Calculated properties

When hexagonal Fr4CdP2 (#194) is calculated with r2SCAN+rVV10, the magnetic moment is 0.00 μB per atom.

When hexagonal LaAcCl4F2 (#187) is calculated with r2SCAN+rVV10, the magnetic moment is 0.00 μB per atom.

When SrLaNi4As2P2 (P4/mmm) is calculated with r2SCAN, the magnetic moment is 0.00 μB per atom.

We ran r2SCAN on tetragonal Na2BaSnS4 (#121) and found that its magnetic moment is 0.00 μB per atom.

When Li5AgBr6 (P3m1) is calculated with r2SCAN+rVV10, the magnetic moment is 0.00 μB per atom.

When RbAlSiO4 (Pna21) is calculated with r2SCAN, the magnetic moment is 0.00 μB per atom.

When orthorhombic HgBr2 (#36) is calculated with r2SCAN+D4, the magnetic moment is 0.00 μB per atom.

We ran r2SCAN+rVV10 on KVBr6 (C2/c) and found that its magnetic moment is 0.00 μB per atom.

When orthorhombic RbKPtP2 (#63) is calculated with r2SCAN+rVV10, the magnetic moment is 0.00 μB per atom.

When rhombohedral YAlBr6 (#146) is calculated with r2SCAN+rVV10, the magnetic moment is 0.00 μB per atom.

When monoclinic KBeAs (#12) is calculated with r2SCAN, the magnetic moment is 0.00 μB per atom.

We ran r2SCAN+rVV10 on rhombohedral TlBi2Te2 (#166) and found that its magnetic moment is 0.00 μB per atom.

When Cs2Mo3Te3 (P-6m2) is calculated with PBEsol, the magnetic moment is 0.00 μB per atom.

When trigonal Cs2AgBiCl6 (#164) is calculated with r2SCAN+rVV10, the magnetic moment is 0.00 μB per atom.

When BaAu (Pm-3m) is calculated with r2SCAN, the magnetic moment is 0.00 μB per atom.

We ran r2SCAN on La2NBr2F (Ibam) and found that its magnetic moment is 0.00 μB per atom.